First-principles data

rVV10 predicts that monoclinic C6H6IP (space group P2_1/m) has a direction-averaged hole mass m_h (harmonic mean) of 2.687 m_e. DFT-PBEsol gives monoclinic FeRuP4 (space group P2/m) (remark: doubtful: the gap is so narrow that the bands may be inverted) a direction-averaged hole mass m_h (harmonic mean) of 0.574 m_e. DFT-PBEsol gives Ca2PH (space group P4/nmm) a direction-averaged hole mass m_h (harmonic mean) of 0.591 m_e, a VRH shear modulus G of 39.14 GPa, a polycrystalline Young's modulus (Hill) of 94.98 GPa, a C11 of 96.20 GPa and a C12 of 36.95 GPa. r2SCAN+D4 gives monoclinic C18H16O4S2 (space group P2_1/c) (under 4 GPa) a direction-averaged hole mass m_h (harmonic mean) of 2.005 m_e.